DFT results

crystal & symmetry & system & method & work function [eV] \\
\hline
hexagonal Ti$_3$N & No. 182 & (10-11) surface plane & r2SCAN & 3.18 \\
monoclinic RhPtO$_4$ & No. 10 & (10-1) surface plane & r2SCAN & 6.75 \\
tetragonal Pt$_3$Sb & No. 139 & (112) surface plane & r2SCAN & 4.91 \\
orthorhombic Sc$_4$EuO$_6$ & No. 63 & (001) surface plane & r2SCAN & 3.01 \\
rhombohedral Al$_3$VZr$_2$ & No. 166 & (21-31) surface plane & r2SCAN & 3.81 \\
Nb7Pd4Pt12Au4 & C2/m & (001) surface & r2SCAN & 4.59 \\
monoclinic Zn$_7$Pd$_4$La$_3$ & No. 12 & (001) surface plane & r2SCAN & 3.72 \\
tetragonal ScLa$_3$Se & No. 129 & (001) surface plane & r2SCAN+rVV10 & 3.20 \\
monoclinic Mo$_4$Ti$_3$Li$_3$Si$_4$N$_{16}$ & No. 10 & (001) surface plane & r2SCAN & 5.34 \\
tetragonal AlAg$_2$Ti$_2$ & No. 139 & (001) surface plane & r2SCAN & 3.59 \\
monoclinic Mg$_3$Sc$_4$Si$_2$ & No. 10 & (10-2) surface plane & r2SCAN & 3.13 \\
monoclinic Ti$_3$Hf$_2$MgN$_6$ & No. 12 & (131) surface plane & r2SCAN & 2.38 \\